{"compound": "Sr-Cu-Au-Bi compound Sr4CuAuBi2", "space_group": "P4/mmm", "system": "superlattice period 1 + 1", "method": "HSE06", "formation energy [eV per atom]": -0.7}
{"compound": "Ti-Ni compound TiNi5", "space_group": "Cmmm", "method": "r2SCAN", "formation energy [eV per atom]": -0.3}
{"compound": "rutile WO2", "space_group": "P42/mnm", "method": "SCAN", "formation energy [eV per atom]": -2.0, "measured": "WO2 (P21/c): formation enthalpy = -589.5 kJ/mol (298.15 K)"}
{"compound": "NiAs-type AlP", "space_group": "P63/mmc", "method": "PBEsol", "formation energy [eV per atom]": -0.4, "measured": "AlP (F-43m): formation enthalpy = -166.5 kJ/mol (single crystal, 298 K)"}
{"compound": "CsCl-type VRu", "method": "r2SCAN", "remark": "doubtful: it includes the strain energy of another functional's geometry", "formation energy [eV per atom]": -0.3}
{"compound": "Zr-Fe-Co compound Zr4FeCo", "space_group": "I422", "method": "MS0", "remark": "doubtful: it includes the strain energy of another functional's geometry", "formation energy [eV per atom]": -0.2}
{"compound": "EuHCl", "space_group": "P4/nmm", "method": "PBEsol", "formation energy [eV per atom]": -1.6}
{"compound": "Y2BiO2 (yttrium bismuth oxide)", "space_group": "I4/mmm", "method": "PBEsol", "formation energy [eV per atom]": -2.8}
{"compound": "Ti3Te (titanium telluride)", "space_group": "Cmcm", "method": "r2SCAN+SOC", "formation energy [eV per atom]": -0.4}
{"compound": "Ag4InGa", "space_group": "Amm2", "system": "1 + 1 superlattice", "method": "r2SCAN", "formation energy [eV per atom]": 0.0}
{"compound": "antiperovskite Ti3InN", "method": "r2SCAN", "formation energy [eV per atom]": -1.0}
{"compound": "Ti-Co-Ir compound Ti8CoIr", "space_group": "P4/m", "system": "superlattice period 1 + 1", "method": "MACE-MPA-0 (machine-learned potential)", "formation energy [eV per atom]": -0.3}
{"compound": "NbWGa", "space_group": "I4mm", "method": "r2SCAN+rVV10", "remark": "doubtful: it includes the strain energy of another functional's geometry", "formation energy [eV per atom]": -0.1}
{"compound": "VFe2Pt2", "space_group": "C2/m", "method": "r2SCAN", "remark": "doubtful: it includes the strain energy of another functional's geometry", "formation energy [eV per atom]": -0.3}
{"compound": "CaLaSe2 (calcium lanthanum selenide)", "space_group": "P4/mmm", "method": "WC", "remark": "doubtful: it includes the strain energy of another functional's geometry", "formation energy [eV per atom]": -2.0}
{"compound": "Ga1 In1 La1 Pd2 Sc1", "space_group": "P2/m", "system": "superlattice period 1 + 1", "method": "rMS-RPBEl", "remark": "doubtful: it includes the strain energy of another functional's geometry", "formation energy [eV per atom]": -0.8}
{"compound": "CeAuGe", "space_group": "P63mc", "method": "PBEsol", "formation energy [eV per atom]": -0.7}
{"compound": "As1 Ni2 Se2", "system": "sheet", "method": "HSE06+D3(BJ)", "remark": "doubtful: it includes the strain energy of another functional's geometry", "formation energy [eV per atom]": -0.3}
{"compound": "L12 TiIr3", "space_group": "Pm-3m", "method": "PBEsol", "formation energy [eV per atom]": -0.7}
{"compound": "ScInAl2Sb4 (scandium indium aluminum antimonide)", "space_group": "P3m1", "system": "superlattice period 1 + 1", "method": "PBEsol", "formation energy [eV per atom]": -0.1}
{"compound": "Ag2 Cd2 La1 P4 Sc1", "space_group": "P3m1", "system": "superlattice period 1 + 1", "method": "HSE06", "formation energy [eV per atom]": -0.7}
{"compound": "Ba2Sr3Pt", "space_group": "Immm", "method": "MS-PBEl", "remark": "doubtful: it includes the strain energy of another functional's geometry", "formation energy [eV per atom]": -0.3}
{"compound": "Li-Ru-Ni-Ga compound LiRuNiGa", "space_group": "F-43m", "method": "vdW-DF2", "remark": "doubtful: it includes the strain energy of another functional's geometry", "formation energy [eV per atom]": -0.1}
{"compound": "BaLaLuO2 (barium lanthanum lutetium oxide)", "space_group": "Pmmn", "system": "superlattice period 2 + 2", "method": "SevenNet-0 (machine-learned potential)", "formation energy [eV per atom]": -2.3}